First-principles data

Calculations on a (010)-oriented surface of STe2Zn3 (space group No. 8) (slab thickness = 18.9 Å) with DFT (PBEsol) (remark: doubtful: it includes the strain energy of another functional's geometry) yield a surface energy per unit area of 0.32 J/m².
With PW91, we obtain for a (11-20)-oriented surface of CuPt (space group No. 187) (slab thickness = 6.8 Å) (remark: doubtful: it includes the strain energy of another functional's geometry) a surface energy per unit area of 2.05 J/m².